Compound & Symmetry & System & Method & Remark & Result \\
\hline
isolated neutral Zn–Os atom pair & - & lowest electronic state found, unrestricted calculation & scalar-relativistic LDA & unlike r2SCAN's & net number of unpaired electrons at 1.4 Å 0.00; net number of unpaired electrons at 1.8 Å 2 \\
organosilicate glass (SiCOH) with CH3/Si = 2/3 (Si27C18O45H54 model) & - & reaction Si-CH3 + NH3 → Si-NH2 + CH4 of one molecule with one Si-CH3 bond, minimum over the sampled bonds of this type & PBE0-D3(BJ) on r²SCAN+rVV10 geometries & barely checked against measurements; the glass is a bond-switching model; probably about 0.2 eV too low, to judge by coupled cluster on molecules & transition-state energy relative to the gas-phase molecule and pristine glass 1.85 eV \\
the reaction CH3N(CH2)CHCN(CH2)CH3* → CH3N(CH2)CCHN(CH2)CH2* + H* on Ni-terminated δ-Ni2Si(100) (axes b < a < c) & - & - & optB88-vdW//rev-vdW-DF2 & not checked against measurements & reaction energy with each species adsorbed separately 0.37 eV \\
ordered In0.125Al0.875N & Cm & C-for-Al substitution, at the 4b lattice site of an ordered alloy, with 4 nitrogen neighbours averaging 1.89 Å from the site, carbon at a chemical potential of 0 eV and aluminum at -3.06 eV, taking the pure elements as zero & r²SCAN with HSE06 band edges & not checked against measurements & formation energy in the +1 charge state with the Fermi level at the valence band maximum 1.10 eV; formation energy in the 0 charge state with the Fermi level at the valence band maximum 4.40 eV; formation energy in the -1 charge state with the Fermi level at the valence band maximum 8.34 eV; formation energy in the -2 charge state with the Fermi level at the valence band maximum 13.23 eV; formation energy for E_F in the middle of the band gap 3.37 eV \\
4H-SiC & - & Li-for-C substitution, 4H, C(k) site, q = +3, off-center Li (vacancy-interstitial-like), no phonon-carrier scattering, orientational average & HSE06 (partly with r²SCAN force constants) + T-matrix and Boltzmann transport & the same calculation in r2SCAN missed its lab check on dopants that give free carriers; the defect's scattering is probably a little low; from a small supercell, whose images affect the defect strongly & defect concentration for a 10% reduction in lattice thermal conductivity at 300 K 2.3e+18 per cm³; defect concentration for a 50% reduction in lattice thermal conductivity at 300 K 4.3e+19 per cm³ \\
Si–C bond-breaking reaction of Si(OH)3-CH2CH2SiH3 (a cluster modeling SiC or SiCO) with F⁻ in water & - & associative pathway, 3 additional explicit waters, etchant concentration 1 mol/L & ωB97M-V/SMD//B3LYP-D4 & this method missed its lab check; the change with temperature is unreliable & activation free energy at 80 °C (largest rise from the reactants or any earlier minimum) 178.1 kJ/mol; log10 of the Eyring rate constant per bond (s⁻¹) at 80 °C and 1 M etchant -13.5 \\
(111) surface of iridium with 25% of its fcc hollows occupied by oxygen in a 2×2 superstructure & - & N atom (bonded to 3 Ir of the surface) of adsorbed atomic N, adsorbed at an areal density of 0.98/nm² & PBEsol ΔSCF on r²SCAN+rVV10 geometries & not checked against measurements & ΔBE(N 1s) vs. N bonded to 3 H in gas-phase NH3, after adding the work function Φ of the adsorbate-free surface -2.35 eV \\
isolated neutral Ne–La atom pair & - & lowest electronic state found, unrestricted calculation & scalar-relativistic r²SCAN & spin-contaminated, so the true ground state's may differ & net number of unpaired electrons at 0.8 Å 1; net number of unpaired electrons at 0.9 Å 1; net number of unpaired electrons at 1 Å 1; net number of unpaired electrons at 1.1 Å 1; net number of unpaired electrons at 1.2 Å 1; net number of unpaired electrons at 1.3 Å 1 \\
electron-attachment-induced fragmentation of vapor-phase CH2FI into CHFI⁻ and neutral H & - & - & ωB97M-V//ωB97X-D3(BJ) & not checked against measurements & 0 K thermochemical threshold energy 2.61 eV \\
a 3-layer stack of MoSe2 in AbA BcB AbA stacking & - & sites lettered from the bottom, anions in capitals & optB86b-vdW & not checked against measurements & VBM relative to the vacuum level above -5.200 eV; conduction-band minimum (CBM) measured from the upper-surface vacuum level -4.161 eV \\
Cu4 Ge4 Sc3 & Immm & r2SCAN-optimized geometry with lattice parameters a < b < c & HSE06 & - & (ρ₀λ)_a, constant mean free path 22.4 ×10⁻¹⁶ Ω m²; ρ₀λ product along b (constant mean free path approximation) 28.4 ×10⁻¹⁶ Ω m²; resistivity–mean free path product for transport along c, constant-λ approximation 49.4 ×10⁻¹⁶ Ω m²; ρ·λ (constant-MFP model, with ρ taken as 3/Tr σ) 30.0 ×10⁻¹⁶ Ω m² \\
the gas-phase dissociative ionization e⁻ + IrH(PF3) → IrH⁺ + PF3 + 2 e⁻ & - & - & CCSD(T)//ωB97X-D3(BJ) & not checked against measurements; includes a large, rough spin-orbit shift & 0 K thermochemical threshold energy 11.18 eV \\
gas-phase reaction BMe2(NHEt) → BMe2(NH2) + C2H4 & - & - & ωB97M(2)//PBE0-D3(BJ) & not checked against measurements & reaction enthalpy at 298 K 71.5 kJ/mol \\
atomic C adsorbed on Si-terminated IrSi(011) (axes b < a < c) & - & 1.57 nm² surface supercell & rev-vdW-DF2 & not checked against measurements & adlayer formation energy per adsorbate at 0.6/nm², with gaseous CH4 and H2 as reference states 2.89 eV; adlayer formation energy per adsorbate at 2.5/nm², with gaseous CH4 and H2 as reference states 2.81 eV \\
Ta & Im-3m & free-standing (100) nanofilm (thickness 2.98 nm), 18-atomic-layer-thick film & RPBE on rescaled r²SCAN geometries & not checked against measurements & energy ΔE above the bulk crystalline phase (T = 0 K) 0.179 eV atom⁻¹; surface excess energy based on nominal area at 0 K 2.32 J m-2 \\
amorphous InGaZnO4 of low density (5.53 g/cm³) & - & O atom (bonded to 1 In, 2 Ga and 1 Zn; 3.51 Å from the defect) at an O vacancy (charge 0; the missing O was bonded to 2 In and 1 Ga; nearest metals In at 1.5 Å, Ga at 1.7 Å, In at 2.5 Å, Zn at 3.2 Å and In at 3.5 Å) & r²SCAN & not checked against measurements; a learned potential made the glass; with the core hole its sign may differ & O 1s binding energy shift in the initial-state approximation, relative to the O mean in the pristine film 0.43 eV; initial-state O 1s core-level binding energy shift relative to the same atom in the defect-free structure 0.07 eV \\